First-principles data

Calculations on Ru(C2H5)Cp(CO) adsorbed on Ru(10-11) with rev-vdW-DF2 (remark: this method missed its lab check; a bond is so stretched that an adsorbate may be little more than its pieces) yield a formation energy w.r.t. Ru(s) + CH4(g) + H2O(g) + H2(g) of 5.82 eV.
With optB88-vdW//rev-vdW-DF2, we obtain for CH3NH adsorbed on the Mo(110) surface (remark: the same calculation in rev-vdW-DF2 missed its lab check) a ΔEf (vs. CH4(g), NH3(g), H2(g)) of -0.39 eV.